Relaxed structures from a DFT study of these cases:
- a Ga vacancy with added H near the interface of Si3N4 on the polar faces of Al0.25Ga0.75N
- a Ga vacancy near the interface of Si3N4 on the polar faces of Al0.25Ga0.75N

They can include metastable forms and reference structures, such as a clean host or a free molecule. Learned potentials proposed many of the starting structures, and made any amorphous part.

A periodic cell (Al20Ga54H22N146Si50, charge +1, net moment 3 μB), relaxed in HSE06:
292
Lattice="11.4786 0 0 -0.4415 11.4701 0 -0.3003 -0.2072 23.7841" pbc="T T T"
H 7.28 10.325 0.014
N 10.198 1.202 0.469
N 0.038 6.629 0.531
N 9.174 4.407 0.673
N 6.99 1.981 0.797
N 3.831 2.714 0.83
N 0.751 3.521 0.831
N 6.088 5.026 0.761
N 2.123 8.899 0.837
N 10.561 9.679 0.822
N 4.304 11.077 0.768
N 8.303 7.369 0.913
N 5.238 8.039 0.903
N 1.637 0.414 0.959
N 3.1 5.802 0.962
N 7.467 10.422 1
Ga 8.742 2.498 1.229
Al 0.405 1.678 1.344
Ga 10.138 7.854 1.319
Al 9.249 10.969 1.303
Ga 6.534 0.276 1.413
Ga 3.364 0.893 1.426
Ga 5.685 3.191 1.389
Ga 10.951 4.868 1.383
Ga 7.831 5.567 1.43
Al 4.763 6.266 1.445
Ga 1.789 7.048 1.358
Al 0.838 10.186 1.411
Ga 2.577 4.09 1.451
Ga 6.981 8.63 1.521
Ga 3.9 9.329 1.484
N 8.788 2.513 3.244
N 9.224 10.933 3.228
N 0.357 1.754 3.262
N 10.962 4.836 3.298
N 10.098 7.833 3.287
N 0.859 10.07 3.326
N 6.521 0.204 3.364
N 3.493 0.951 3.377
N 5.659 3.316 3.353
N 2.574 4.049 3.401
N 7.822 5.537 3.355
N 4.826 6.325 3.369
N 1.736 7.108 3.359
N 6.94 8.609 3.432
N 3.896 9.318 3.412
Ga 1.686 0.447 3.894
Ga 10.097 1.245 3.917
Ga 6.996 2.01 3.916
Ga 9.201 4.281 3.938
Al 3.042 5.823 3.904
Ga 8.314 7.332 3.943
Ga 10.543 9.641 3.9
Ga 7.441 10.428 3.939
Ga 3.902 2.75 3.98
Ga 0.803 3.515 3.953
Al 6.085 5.048 3.963
Ga -0.026 6.594 3.961
Al 5.211 8.074 4.001
Al 2.142 8.846 3.979
Ga 4.341 11.139 4.025
N 3 5.835 5.84
N 1.693 0.455 5.878
N 10.1 1.227 5.873
N 6.99 1.95 5.898
N 3.894 2.742 5.927
N 0.776 3.531 5.915
N 9.252 4.293 5.895
N 6.102 5.032 5.852
N -0.02 6.54 5.913
N 8.313 7.348 5.881
N 5.188 8.122 5.887
N 2.166 8.843 5.885
N 10.535 9.639 5.879
N 7.411 10.444 5.896
N 4.366 11.123 5.983
Ga 10.104 7.843 6.426
Al 6.546 0.206 6.521
Ga 0.385 1.728 6.544
Ga 8.762 2.491 6.502
Ga 5.667 3.249 6.523
Ga 2.57 4.044 6.51
Al 10.985 4.788 6.507
Ga 7.866 5.544 6.478
Ga 4.773 6.311 6.503
Al 1.727 7.085 6.473
Ga 6.969 8.639 6.483
Al 3.894 9.359 6.514
Ga 0.842 10.139 6.495
Ga 9.202 10.911 6.462
Ga 3.452 0.958 6.553
N 10.027 7.608 8.334
N 6.528 0.21 8.436
N 10.999 4.763 8.411
N 7.809 5.526 8.421
N 1.735 7.092 8.373
N 6.933 8.622 8.44
N 3.917 9.324 8.412
N 9.033 11.068 8.392
N 3.417 0.992 8.524
N 0.418 1.687 8.528
N 8.759 2.498 8.454
N 5.628 3.271 8.487
N 2.613 4 8.478
N 4.827 6.308 8.469
N 0.911 10.196 8.478
H -0.015 9.912 8.798
Ga 9.199 4.308 9.024
Al 6.093 5.015 9.049
Ga 0.011 6.55 9.028
Ga 8.241 7.326 9.016
Al 5.21 8.081 9.024
Ga 10.105 1.265 9.139
Ga 6.979 1.994 9.091
Al 3.899 2.75 9.099
Ga 0.856 3.501 9.132
Ga 3.031 5.803 9.088
Ga 2.172 8.836 9.127
Ga 7.377 10.386 9.121
Ga 4.303 11.129 9.067
Al 1.722 0.465 9.182
N 9.201 4.321 10.949
N 6.131 5.003 10.944
N -0.01 6.653 10.94
N 8.345 7.395 10.912
N 5.215 8.086 10.913
N 3.903 2.766 10.999
N 2.964 5.847 11.036
N 4.269 11.047 11.009
N 1.68 0.439 11.096
N 10.069 1.289 11.071
N 7.041 1.985 11.063
N 0.822 3.494 11.129
N 2.175 8.821 11.093
N 7.44 10.417 11.073
Ga 10.974 4.864 11.532
Ga 6.46 0.179 11.608
Al 8.784 2.59 11.584
Ga 5.668 3.231 11.635
Ga 7.862 5.621 11.585
Ga 4.785 6.272 11.563
Ga 10.096 7.879 11.578
Ga 6.981 8.601 11.578
Al 3.936 9.265 11.611
Ga 3.479 0.972 11.707
Al 0.357 1.705 11.665
Al 1.678 7.082 11.688
N 10.557 9.784 11.708
Ga 2.608 4.06 11.789
Ga 9.086 11.081 11.884
Ga 1.01 10.143 11.987
H 0.243 1.502 13.239
H 3.674 1.118 13.287
N 6.1 0.055 13.44
N 8.944 2.958 13.388
N 10.809 5.21 13.453
N 8.092 5.782 13.493
N 5.018 6.107 13.457
N 9.992 7.808 13.477
N 6.98 8.279 13.453
N 1.396 7.18 13.553
N 4.069 8.689 13.56
N 5.57 3.149 13.733
N 2.951 4.291 13.661
N 9.014 0.031 13.849
H 6.541 3.404 13.946
H -0.009 4.543 13.884
Si 9.163 4.577 13.934
N 1.631 9.854 13.864
Si 8.391 7.423 14.014
H 4.274 9.621 13.954
Si -0.203 6.848 14.123
Si 5.492 7.615 14.052
Si 4.55 4.66 14.223
H 0.458 2.653 14.316
Si 2.405 8.35 14.339
H 9.316 11.009 14.4
Si 5.608 1.378 14.479
Si 6.946 11.224 14.519
Si 8.836 1.76 14.597
N 0.559 3.403 15.008
Si 2.179 3.917 15.131
Si 0.916 10.618 15.143
N 7.259 1.419 15.176
N 1.531 0.821 15.392
N 10.685 10.66 15.539
N 9.213 4.326 15.597
N 3.378 2.756 15.707
N 8.469 7.875 15.711
N 4.662 0.488 15.781
N 10.108 1.853 15.777
N 5.694 7.665 15.759
N 6.583 10.193 15.796
N -0.387 6.802 15.867
Si 10.628 3.472 16.033
N 4.7 4.85 15.951
N 2.816 8.049 16.021
Si -0.092 0.818 16.149
Si 3.029 1.198 16.154
H 9.038 5.106 16.215
N 1.945 5.267 16.253
Si 7.036 8.604 16.298
Si 9.806 7.594 16.755
Si 4.381 7.939 16.761
N 1.289 10.031 16.77
Si 5.266 10.88 16.793
H 6.419 2.077 16.94
Si 4.535 3.361 16.852
Si 0.492 5.762 17.012
Si 3.437 5.41 17.061
Si -0.365 10.208 17.164
N 4.244 9.586 17.386
N 11.072 4.228 17.472
Si 2.514 9.167 17.464
N 5.687 2.375 17.589
H 6.813 6.06 17.696
N 2.591 1.375 17.794
N 10.297 8.924 17.794
N -0.144 0.324 17.867
N 9.402 6.439 17.942
N 6.842 0.134 18.039
N 4.057 6.713 17.96
N 7.082 8.78 18.009
N 3.491 4.021 18.063
H 2.037 0.636 18.199
N 0.604 6.76 18.441
H 8.736 2.158 18.551
Si 7.932 6.003 18.652
Si 7.366 10.373 18.737
Si 2.675 2.745 18.803
Si 10.064 3.901 18.912
Si 5.9 1.293 19.018
N 9.654 2.221 18.98
N 8.357 4.44 19.201
Si 10.569 6.524 19.23
N 2.113 8.851 19.193
Si 10.363 0.695 19.282
N 8.976 10.683 19.356
Si 10.106 9.307 19.495
Si 6.501 8.134 19.573
Si 4.274 6.287 19.68
N 4.98 -0.057 19.813
N 1.303 3.04 19.83
Si 1.603 7.273 19.794
N 10.935 4.991 19.935
N 3.821 2.302 19.978
N 5.424 4.914 20.032
N 2.563 5.869 20.129
N 7.497 6.869 20.101
N 4.895 7.935 20.125
N 6.4 2.494 20.231
N 9.895 7.782 20.172
N 6.639 9.762 20.173
Si 7.105 4.066 20.296
N 2.139 0.326 20.358
N -0.026 9.897 20.442
Si 1.719 10.07 20.429
Si 1.129 4.667 20.471
Si 4.897 3.375 20.616
Si 3.771 0.74 20.654
Si 4.784 9.747 20.655
Si 1.129 1.606 20.906
N 10.99 0.941 20.999
H -0.382 10.711 20.956
Si 8.69 7.38 21.321
N 0.694 7.369 21.402
H 0.149 8.228 21.352
N 3.14 9.895 21.522
Si 7.262 10.097 21.77
N 8.373 0.282 22.017
N 7.346 4.332 22.034
N 0.774 4.833 22.184
N 9.543 6.034 22.213
N 8.199 8.748 22.179
H 7.565 0.838 22.314
N 4.067 0.946 22.332
N 4.505 3.649 22.269
N 5.532 10.155 22.257
Si 9.811 1.259 22.372
N 1.667 2.3 22.395
N 10.107 3.038 22.38
H 5.46 6.146 22.396
Si -0.171 6.241 22.489
Si 8.956 4.408 22.683
Si 5.76 4.755 22.789
Si 4.051 10.833 22.802
Si 3.42 2.417 22.892
Si 0.367 3.352 22.891
H 1.892 8.683 23.601
H 10.213 9.453 23.584
H 7.951 7.321 23.687
H 4.962 7.88 23.667

A periodic cell (Al20Ga54H22N146Si50, net moment 2 μB), relaxed in HSE06:
292
Lattice="11.4786 0 0 -0.4415 11.4701 0 -0.3003 -0.2072 23.7841" pbc="T T T"
H 7.28 10.322 0.014
N 10.198 1.202 0.468
N 0.04 6.63 0.527
N 9.174 4.409 0.673
N 6.991 1.98 0.794
N 3.833 2.715 0.829
N 0.752 3.523 0.831
N 6.09 5.025 0.762
N 2.124 8.899 0.836
N 10.562 9.681 0.818
N 4.306 11.077 0.766
N 3.102 5.802 0.95
N 8.304 7.37 0.91
N 5.242 8.039 0.904
N 1.637 0.416 0.952
N 7.468 10.421 0.999
Ga 8.742 2.499 1.241
Al 0.406 1.679 1.349
Ga 10.139 7.856 1.325
Al 9.25 10.969 1.311
Ga 6.537 0.276 1.421
Ga 3.364 0.893 1.43
Ga 5.688 3.19 1.396
Ga 10.952 4.87 1.39
Ga 7.834 5.572 1.439
Al 4.763 6.266 1.45
Ga 1.79 7.047 1.364
Al 0.839 10.188 1.414
Ga 2.58 4.094 1.455
Ga 6.986 8.629 1.533
Ga 3.902 9.328 1.487
N 8.79 2.514 3.248
N 9.224 10.934 3.227
N 0.355 1.756 3.263
N 10.962 4.841 3.301
N 10.101 7.835 3.28
N 0.862 10.071 3.321
N 6.523 0.205 3.367
N 3.495 0.952 3.376
N 5.661 3.317 3.354
N 2.575 4.05 3.401
N 7.825 5.541 3.359
N 4.825 6.324 3.369
N 1.735 7.105 3.355
N 6.945 8.61 3.438
N 3.9 9.318 3.41
Ga 1.686 0.448 3.899
Ga 10.097 1.241 3.931
Ga 6.998 2.01 3.928
Al 3.041 5.825 3.917
Ga 10.543 9.637 3.916
Ga 3.903 2.752 3.986
Ga 0.801 3.518 3.962
Ga 9.203 4.285 3.95
Al 6.089 5.052 3.972
Ga -0.032 6.603 3.985
Ga 8.328 7.338 3.969
Al 5.216 8.074 4.009
Al 2.143 8.843 3.979
Ga 7.447 10.428 3.957
Ga 4.342 11.139 4.031
N 3.001 5.834 5.844
N 1.693 0.46 5.872
N 10.096 1.223 5.884
N 6.988 1.952 5.902
N 3.895 2.743 5.929
N 0.774 3.533 5.917
N 9.252 4.294 5.9
N 6.106 5.035 5.856
N -0.022 6.545 5.921
N 8.323 7.354 5.891
N 5.19 8.123 5.889
N 2.169 8.836 5.876
N 10.531 9.641 5.867
N 7.414 10.448 5.907
N 4.364 11.122 5.985
Al 6.545 0.205 6.529
Ga 8.764 2.494 6.513
Ga 5.669 3.254 6.53
Ga 2.568 4.045 6.517
Al 10.986 4.8 6.524
Ga 7.874 5.558 6.499
Ga 4.774 6.312 6.511
Al 1.719 7.083 6.482
Ga 6.977 8.634 6.5
Al 3.892 9.354 6.519
Ga 0.825 10.13 6.479
Ga 9.206 10.906 6.498
Ga 3.448 0.958 6.558
Ga 0.384 1.728 6.551
Ga 10.108 7.853 6.557
N 6.535 0.208 8.438
N 11.002 4.765 8.42
N 7.812 5.53 8.431
N 1.728 7.081 8.377
N 10.081 7.828 8.428
N 6.943 8.617 8.447
N 3.929 9.317 8.416
N 1.088 10.248 8.415
N 3.429 1 8.528
N 0.416 1.687 8.532
N 8.765 2.482 8.46
N 5.632 3.273 8.491
N 2.612 3.997 8.481
N 4.823 6.304 8.473
N 9.158 10.94 8.45
H 9.803 10.199 8.742
Ga 9.203 4.309 9.016
Al 6.107 5.024 9.047
Ga -0.071 6.629 8.998
Ga 8.35 7.357 8.989
Al 5.231 8.073 9.024
Ga 10.097 1.224 9.123
Ga 6.984 1.993 9.088
Al 3.903 2.759 9.1
Ga 0.841 3.514 9.127
Ga 3.017 5.804 9.086
Ga 2.17 8.81 9.128
Ga 7.405 10.389 9.095
Ga 4.31 11.124 9.062
Al 1.725 0.491 9.194
N 9.2 4.316 10.948
N 6.129 5 10.946
N -0.009 6.647 10.939
N 8.341 7.387 10.911
N 5.214 8.082 10.915
N 3.903 2.765 11.002
N 2.964 5.844 11.038
N 4.266 11.045 11.009
N 1.68 0.444 11.105
N 10.065 1.284 11.066
N 7.039 1.982 11.063
N 0.821 3.492 11.131
N 2.173 8.816 11.095
N 7.44 10.417 11.063
Ga 10.973 4.871 11.513
Ga 10.098 7.884 11.543
Ga 6.462 0.172 11.597
Al 8.785 2.588 11.574
Ga 5.671 3.232 11.626
Ga 7.866 5.625 11.569
Ga 4.784 6.27 11.557
Ga 6.988 8.594 11.559
Al 3.935 9.26 11.601
Ga 3.483 0.972 11.705
Al 0.349 1.708 11.661
Al 1.669 7.075 11.678
N 10.555 9.785 11.719
Ga 2.603 4.06 11.782
Ga 9.083 11.077 11.873
Ga 1.004 10.139 11.973
H 0.231 1.509 13.239
H 3.698 1.123 13.29
N 6.098 0.05 13.434
N 8.94 2.954 13.384
N 10.805 5.207 13.447
N 6.979 8.283 13.449
N 8.086 5.779 13.49
N 5.014 6.106 13.456
N 9.991 7.808 13.466
N 1.395 7.176 13.552
N 4.067 8.687 13.558
N 5.568 3.148 13.734
N 2.949 4.287 13.66
N 9.009 0.031 13.848
H 6.539 3.402 13.945
H -0.011 4.542 13.871
Si 9.16 4.576 13.923
H 4.271 9.62 13.948
N 1.631 9.852 13.862
Si 8.394 7.421 13.997
Si 5.494 7.615 14.043
Si -0.21 6.848 14.108
Si 4.549 4.66 14.217
H 0.454 2.656 14.308
Si 2.402 8.346 14.331
H 9.311 11.007 14.394
Si 5.602 1.374 14.465
Si 6.943 11.222 14.512
Si 8.831 1.757 14.591
N 0.558 3.397 15.009
Si 2.177 3.915 15.127
Si 0.915 10.616 15.138
N 7.252 1.416 15.172
N 1.53 0.818 15.391
N 10.685 10.659 15.538
N 9.21 4.324 15.59
N 3.374 2.755 15.709
N 8.468 7.874 15.704
N 4.659 0.486 15.778
N 10.103 1.851 15.776
N 5.692 7.664 15.755
N 6.582 10.193 15.795
N 4.698 4.848 15.95
N -0.388 6.801 15.86
Si 10.623 3.471 16.026
N 2.814 8.048 16.019
Si -0.094 0.819 16.143
Si 3.028 1.196 16.152
H 9.038 5.11 16.201
N 1.944 5.264 16.253
Si 7.036 8.602 16.289
Si 9.805 7.594 16.745
Si 4.533 3.36 16.847
Si 4.38 7.938 16.755
N 1.288 10.031 16.769
Si 5.265 10.879 16.787
H 6.412 2.071 16.931
Si 0.488 5.763 17.004
Si 3.436 5.408 17.058
Si -0.365 10.209 17.161
N 4.244 9.584 17.384
N 11.067 4.228 17.467
Si 2.513 9.165 17.458
N 5.686 2.374 17.585
H 6.812 6.06 17.692
N 2.591 1.372 17.794
N 10.296 8.924 17.79
N -0.146 0.325 17.865
N 9.401 6.441 17.938
N 6.842 0.134 18.036
N 4.056 6.712 17.956
N 7.082 8.78 18.004
N 3.492 4.02 18.062
H 2.034 0.635 18.197
N 0.603 6.759 18.437
H 8.738 2.156 18.544
Si 7.931 6.003 18.647
Si 7.366 10.372 18.732
Si 2.674 2.745 18.8
Si 10.062 3.902 18.906
Si 5.901 1.293 19.014
N 9.652 2.221 18.98
N 8.356 4.441 19.198
Si 10.568 6.524 19.224
N 2.113 8.85 19.191
Si 10.363 0.695 19.28
N 8.975 10.683 19.354
Si 10.105 9.306 19.49
Si 6.501 8.134 19.568
Si 4.274 6.287 19.675
N 4.979 -0.055 19.81
N 1.301 3.04 19.826
Si 1.601 7.272 19.79
N 10.934 4.99 19.929
N 3.818 2.304 19.979
N 5.423 4.915 20.029
N 2.562 5.869 20.126
N 7.497 6.869 20.097
N 4.895 7.935 20.121
N 6.399 2.495 20.226
N 9.895 7.782 20.168
N 6.639 9.762 20.168
Si 7.105 4.067 20.294
N 2.139 0.326 20.358
N -0.026 9.897 20.437
Si 1.719 10.07 20.426
Si 1.126 4.667 20.468
Si 4.896 3.376 20.615
Si 3.771 0.741 20.654
Si 4.784 9.749 20.651
Si 1.129 1.606 20.905
N 10.99 0.941 20.998
H -0.383 10.711 20.951
Si 8.691 7.379 21.317
H 0.148 8.227 21.348
N 0.694 7.367 21.398
N 3.142 9.896 21.518
Si 7.263 10.098 21.766
N 8.374 0.282 22.015
N 7.347 4.331 22.032
N 0.772 4.832 22.18
N 9.543 6.033 22.208
N 8.199 8.748 22.171
H 7.569 0.829 22.337
N 4.068 0.946 22.33
N 4.507 3.649 22.268
N 5.532 10.157 22.251
Si 9.811 1.259 22.377
N 1.668 2.302 22.392
N 10.108 3.038 22.378
H 5.463 6.142 22.394
Si -0.17 6.241 22.491
Si 8.957 4.408 22.686
Si 5.762 4.753 22.794
Si 4.053 10.834 22.803
Si 3.421 2.417 22.894
Si 0.368 3.353 22.893
H 1.893 8.681 23.6
H 10.214 9.457 23.581
H 7.95 7.321 23.685
H 4.969 7.878 23.669

A periodic cell (Al20Ga54H22N146Si50, charge +1, net moment 3 μB), relaxed in HSE06:
292
Lattice="11.4786 0 0 -0.4415 11.4701 0 -0.3003 -0.2072 23.7841" pbc="T T T"
H 7.281 10.327 0.015
N 10.197 1.202 0.469
N 0.038 6.63 0.53
N 9.174 4.407 0.672
N 6.991 1.981 0.799
N 3.832 2.715 0.828
N 0.751 3.522 0.831
N 6.088 5.026 0.76
N 2.124 8.899 0.835
N 10.561 9.68 0.822
N 4.305 11.077 0.767
N 8.303 7.37 0.913
N 5.241 8.04 0.902
N 1.637 0.415 0.962
N 3.101 5.801 0.959
N 7.468 10.423 1.001
Ga 8.743 2.497 1.232
Al 0.404 1.68 1.344
Ga 10.139 7.855 1.318
Al 9.249 10.97 1.305
Ga 6.535 0.276 1.416
Ga 3.366 0.894 1.424
Ga 5.686 3.191 1.389
Ga 2.577 4.091 1.449
Ga 10.951 4.868 1.382
Ga 7.832 5.568 1.429
Al 4.764 6.266 1.444
Ga 1.79 7.048 1.354
Al 0.839 10.186 1.41
Ga 6.983 8.631 1.524
Ga 3.902 9.329 1.481
N 8.789 2.511 3.247
N 9.224 10.933 3.23
N 0.353 1.755 3.263
N 10.962 4.836 3.298
N 10.099 7.833 3.287
N 0.859 10.07 3.325
N 6.523 0.203 3.367
N 3.495 0.952 3.375
N 5.659 3.316 3.352
N 2.574 4.048 3.4
N 7.823 5.537 3.355
N 4.827 6.325 3.368
N 1.736 7.106 3.354
N 6.942 8.611 3.435
N 3.898 9.319 3.409
Ga 1.687 0.45 3.885
Ga 10.096 1.243 3.925
Ga 6.996 2.01 3.917
Ga 9.201 4.281 3.938
Al 3.043 5.822 3.903
Ga 8.315 7.332 3.943
Ga 10.543 9.642 3.9
Ga 7.445 10.43 3.948
Ga 3.903 2.75 3.978
Ga 0.803 3.515 3.953
Al 6.085 5.049 3.962
Ga -0.025 6.594 3.959
Al 5.213 8.074 4.001
Al 2.144 8.843 3.972
Ga 4.342 11.139 4.025
N 3.001 5.833 5.84
N 1.693 0.461 5.867
N 10.097 1.221 5.885
N 6.988 1.951 5.898
N 3.894 2.742 5.925
N 0.775 3.531 5.914
N 9.252 4.293 5.895
N 6.103 5.033 5.851
N -0.019 6.539 5.912
N 8.314 7.348 5.881
N 5.19 8.123 5.886
N 2.17 8.836 5.875
N 10.532 9.64 5.879
N 7.416 10.448 5.907
N 4.365 11.123 5.983
Ga 10.106 7.843 6.425
Al 6.544 0.207 6.523
Ga 0.385 1.728 6.544
Ga 8.76 2.492 6.504
Ga 5.667 3.25 6.522
Ga 2.57 4.043 6.509
Al 10.985 4.788 6.506
Ga 7.867 5.545 6.477
Ga 4.774 6.312 6.502
Al 1.728 7.084 6.47
Ga 6.97 8.639 6.485
Al 3.893 9.358 6.512
Ga 0.839 10.136 6.466
Ga 9.2 10.914 6.493
Ga 3.45 0.959 6.551
N 10.027 7.609 8.333
N 6.539 0.208 8.435
N 10.997 4.764 8.411
N 7.811 5.523 8.42
N 1.736 7.088 8.372
N 6.939 8.625 8.441
N 3.928 9.323 8.411
N 1.083 10.246 8.415
N 3.428 1 8.523
N 0.413 1.687 8.529
N 8.761 2.487 8.454
N 5.631 3.273 8.486
N 2.611 4 8.478
N 4.828 6.308 8.469
N 9.158 10.944 8.454
H 9.849 10.275 8.789
Ga 9.198 4.298 9.022
Al 6.096 5.016 9.048
Ga 0.009 6.552 9.028
Ga 8.242 7.323 9.015
Al 5.22 8.079 9.025
Ga 10.093 1.242 9.127
Ga 6.98 1.994 9.091
Al 3.903 2.758 9.1
Ga 0.851 3.502 9.131
Ga 3.033 5.8 9.088
Ga 2.184 8.817 9.138
Ga 7.399 10.399 9.107
Ga 4.311 11.131 9.064
Al 1.728 0.495 9.195
N 9.2 4.32 10.947
N 6.131 5.004 10.943
N -0.009 6.653 10.94
N 8.346 7.395 10.91
N 5.216 8.086 10.913
N 3.902 2.767 11
N 2.965 5.846 11.036
N 4.268 11.048 11.007
N 1.677 0.442 11.1
N 10.063 1.287 11.065
N 7.039 1.986 11.062
N 0.82 3.494 11.128
N 2.175 8.818 11.096
N 7.441 10.421 11.067
Ga 10.972 4.864 11.531
Ga 6.46 0.179 11.605
Al 8.783 2.589 11.581
Ga 5.669 3.232 11.635
Ga 7.863 5.621 11.584
Ga 4.786 6.273 11.563
Ga 10.097 7.879 11.577
Ga 6.983 8.604 11.573
Al 3.938 9.266 11.612
Ga 3.48 0.973 11.708
Al 0.349 1.707 11.664
Al 1.678 7.079 11.691
N 10.555 9.785 11.707
Ga 2.607 4.06 11.789
Ga 9.083 11.082 11.887
Ga 1.006 10.142 11.984
H 0.232 1.503 13.238
H 3.673 1.117 13.288
N 6.1 0.056 13.438
N 8.943 2.958 13.386
N 10.808 5.21 13.452
N 8.091 5.782 13.492
N 5.018 6.108 13.456
N 9.992 7.808 13.476
N 6.98 8.281 13.45
N 1.396 7.179 13.554
N 4.069 8.69 13.559
N 5.569 3.15 13.733
N 2.95 4.292 13.66
N 9.013 0.031 13.849
H 6.54 3.404 13.946
H -0.01 4.542 13.883
Si 9.162 4.577 13.933
N 1.63 9.854 13.862
Si 8.391 7.423 14.012
H 4.274 9.621 13.955
Si -0.203 6.848 14.123
Si 5.493 7.616 14.05
Si 4.55 4.661 14.223
H 0.457 2.654 14.315
Si 2.404 8.35 14.339
H 9.315 11.01 14.401
Si 5.608 1.378 14.478
Si 6.946 11.224 14.518
Si 8.836 1.761 14.596
N 0.558 3.403 15.007
Si 2.178 3.917 15.13
Si 0.915 10.618 15.141
N 7.258 1.419 15.175
N 1.53 0.821 15.39
N 10.685 10.66 15.538
N 9.212 4.325 15.596
N 3.377 2.756 15.706
N 8.468 7.875 15.71
N 4.661 0.488 15.779
N 10.108 1.853 15.776
N 5.693 7.666 15.758
N 6.582 10.194 15.795
N -0.388 6.801 15.866
Si 10.627 3.472 16.033
N 4.699 4.851 15.951
N 2.815 8.05 16.02
Si -0.093 0.819 16.148
Si 3.028 1.199 16.153
H 9.036 5.106 16.213
N 1.945 5.268 16.253
Si 7.036 8.605 16.296
Si 9.805 7.594 16.754
Si 4.381 7.939 16.76
N 1.288 10.03 16.768
Si 5.266 10.88 16.792
H 6.418 2.078 16.939
Si 4.534 3.361 16.851
Si 0.491 5.762 17.012
Si 3.436 5.41 17.061
Si -0.365 10.209 17.163
N 4.243 9.586 17.385
N 11.071 4.228 17.472
Si 2.513 9.168 17.463
N 5.686 2.375 17.588
H 6.812 6.06 17.695
N 2.59 1.375 17.792
N 10.296 8.924 17.793
N -0.144 0.325 17.866
N 9.402 6.439 17.941
N 6.842 0.134 18.038
N 4.056 6.714 17.959
N 7.082 8.781 18.008
N 3.491 4.021 18.062
H 2.035 0.637 18.197
N 0.603 6.76 18.44
H 8.735 2.158 18.553
Si 7.931 6.002 18.651
Si 7.366 10.373 18.736
Si 2.674 2.745 18.802
Si 10.063 3.901 18.912
Si 5.9 1.293 19.017
N 9.653 2.221 18.98
N 8.357 4.44 19.201
Si 10.568 6.524 19.229
N 2.113 8.851 19.192
Si 10.363 0.695 19.281
N 8.976 10.683 19.355
Si 10.105 9.307 19.495
Si 6.501 8.134 19.572
Si 4.274 6.288 19.679
N 4.979 -0.057 19.812
N 1.302 3.04 19.829
Si 1.603 7.273 19.793
N 10.935 4.991 19.934
N 3.819 2.303 19.978
N 5.423 4.915 20.031
N 2.563 5.869 20.128
N 7.497 6.869 20.1
N 4.895 7.935 20.124
N 6.4 2.494 20.229
N 9.894 7.783 20.171
N 6.639 9.762 20.172
Si 7.105 4.066 20.295
N 2.139 0.327 20.357
N -0.026 9.897 20.441
Si 1.719 10.071 20.428
Si 1.128 4.668 20.47
Si 4.896 3.375 20.615
Si 3.771 0.74 20.653
Si 4.784 9.748 20.654
Si 1.129 1.606 20.905
N 10.99 0.941 20.999
H -0.382 10.711 20.955
Si 8.69 7.38 21.32
N 0.694 7.369 21.401
H 0.148 8.228 21.351
N 3.141 9.896 21.521
Si 7.263 10.097 21.769
N 8.374 0.281 22.016
N 7.346 4.331 22.033
N 0.773 4.833 22.183
N 9.542 6.033 22.212
N 8.199 8.747 22.179
H 7.567 0.834 22.32
N 4.067 0.946 22.331
N 4.505 3.65 22.268
N 5.532 10.155 22.256
Si 9.811 1.259 22.371
N 1.667 2.3 22.395
N 10.107 3.037 22.379
H 5.461 6.146 22.395
Si -0.171 6.241 22.488
Si 8.956 4.408 22.683
Si 5.761 4.755 22.788
Si 4.052 10.834 22.801
Si 3.42 2.417 22.891
Si 0.367 3.352 22.89
H 1.892 8.684 23.599
H 10.211 9.455 23.583
H 7.951 7.324 23.688
H 4.967 7.881 23.667
